Calculated properties

We ran DFT (r2SCAN) on SnAg<sub>5</sub>Sr<sub>6</sub> (Cmmm) and found that its mean Bader charge (Sr) is 1.30 e, its mean Bader charge (Ag) is -1.21 e and its mean Bader charge (Sn) is -1.79 e. When C15H10ClNO (P-1) is calculated with r²SCAN+rVV10, the mean Bader charge (C) is 0.05 e, the mean Bader charge (H) is 0.08 e, the mean Bader charge (O) is -0.79 e, the mean Bader charge (N) is -0.58 e and the mean Bader charge (Cl) is -0.26 e. We ran DFT (r2SCAN) on NaSi3As3 (Pbam) and found that its mean Bader charge (Na) is 0.86 e, its mean Bader charge (Si) is 0.79 e and its mean Bader charge (As) is -1.07 e. When CuHBS<sub>3</sub>O<sub>12</sub> (P-1) is calculated with r²SCAN+U, the mean Bader charge (Cu) is 1.42 e, the mean Bader charge (H) is 0.69 e, the mean Bader charge (B) is 2.46 e, the mean Bader charge (S) is 4.09 e and the mean Bader charge (O) is -1.40 e. We ran r²SCAN+rVV10 on ZrTh<sub>2</sub>Ba<sub>3</sub>As<sub>6</sub> (C2/m) and found that its mean Bader charge (Ba) is 1.30 e, its mean Bader charge (Th) is 2.01 e, its mean Bader charge (Zr) is 1.85 e and its mean Bader charge (As) is -1.63 e. We ran DFT (r2SCAN) on Ag4Bi3InS8 (R-3m) and found that its mean Bader charge (Ag) is 0.51 e, its mean Bader charge (Bi) is 1.33 e, its mean Bader charge (In) is 1.38 e and its mean Bader charge (S) is -0.92 e. When RhAcPO (P4/nmm) is calculated with DFT (r2SCAN), the mean Bader charge (Ac) is 2.14 e, the mean Bader charge (Rh) is -0.21 e, the mean Bader charge (P) is -0.49 e and the mean Bader charge (O) is -1.44 e. When Au<sub>4</sub>ZrMg<sub>5</sub> (P4/mmm) is calculated with DFT (r2SCAN), the mean Bader charge (Mg) is 1.53 e, the mean Bader charge (Zr) is -0.81 e and the mean Bader charge (Au) is -1.71 e. When C<sub>22</sub>H<sub>32</sub>MnN<sub>12</sub>O<sub>10</sub> (P-1) is calculated with r²SCAN+rVV10, the mean Bader charge (Mn) is 1.61 e, the mean Bader charge (C) is 0.59 e, the mean Bader charge (O) is -1.27 e, the mean Bader charge (N) is -0.92 e and the mean Bader charge (H) is 0.29 e. When YBa<sub>3</sub>Te<sub>4</sub> (Cmmm) is calculated with r²SCAN+rVV10, the mean Bader charge (Ba) is 1.33 e, the mean Bader charge (Y) is 1.81 e and the mean Bader charge (Te) is -1.45 e. We ran DFT (r2SCAN) on ScCs<sub>2</sub>Te<sub>3</sub>O<sub>12</sub> (R-3m) and found that its mean Bader charge (Cs) is 0.91 e, its mean Bader charge (Sc) is 2.17 e, its mean Bader charge (Te) is 3.50 e and its mean Bader charge (O) is -1.21 e. We ran DFT (r2SCAN) on SnPt<sub>2</sub>La<sub>6</sub> (Immm) and found that its mean Bader charge (La) is 0.97 e, its mean Bader charge (Pt) is -1.94 e and its mean Bader charge (Sn) is -1.94 e. We ran r²SCAN+rVV10 on CuYSrTe₃ (Cmcm, #63) and found that its mean Bader charge (Sr) is 1.50 e, its mean Bader charge (Y) is 1.85 e, its mean Bader charge (Cu) is 0.14 e and its mean Bader charge (Te) is -1.16 e. When Fe5Zn3 (Pmm2) is calculated with DFT (r2SCAN), the mean Bader charge (Fe) is 0.05 e and the mean Bader charge (Zn) is -0.09 e. When Ba8As3PCl4 (R-3m) is calculated with r²SCAN+rVV10, the mean Bader charge (Ba) is 1.37 e, the mean Bader charge (As) is -1.86 e, the mean Bader charge (P) is -1.90 e and the mean Bader charge (Cl) is -0.88 e. When WTiZr (Imma) is calculated with DFT (r2SCAN), the mean Bader charge (Zr) is 1.09 e, the mean Bader charge (Ti) is 0.69 e and the mean Bader charge (W) is -1.78 e.